We ran r2SCAN on the (110) surface of Sc8AgGa2 (space group C2/m) (4.4 Å film) and found that its density of states within about 0.2 eV of the Fermi level is 1.408 states/eV per atom.
We ran PBEsol on the (100) surface of Au8Al (space group C2/m) (8.8 Å film) (remark: doubtful) and found that its density of states within about 0.2 eV of the Fermi level is 0.284 states/eV per atom.
When the (100) facet of AlAg2Co3 (space group C2/m, monoclinic) (12.2 Å film) is calculated with r2SCAN, the density of states within about 0.2 eV of the Fermi level is 0.573 states/eV per atom, the spin polarisation near the Fermi level is -46.03 % and the largest spin moment on one atom is 1.933 μB.
When the (0001) facet of Al2Ga2Rh3 (space group R-3m, rhombohedral) (20.2 Å film) is calculated with HSE06, the density of states within about 0.2 eV of the Fermi level is 0.390 states/eV per atom.